B<sub>2</sub>O<sub>6</sub>PaRb (#15) by DFT (r2SCAN) -> calculated lowest direct bandgap including spin-orbit interaction 3.35 eV
C<sub>5</sub>H<sub>6</sub>BiCl<sub>4</sub>N (#9) by r²SCAN+rVV10 -> calculated lowest direct bandgap including spin-orbit interaction 2.99 eV
PbSr<sub>5</sub>Te<sub>6</sub> (#12) by r²SCAN+rVV10 -> calculated lowest direct bandgap including spin-orbit interaction 2.34 eV
PbCeAg2Cl8 (P2/m) by r²SCAN+rVV10 -> calculated lowest direct bandgap including spin-orbit interaction 0.23 eV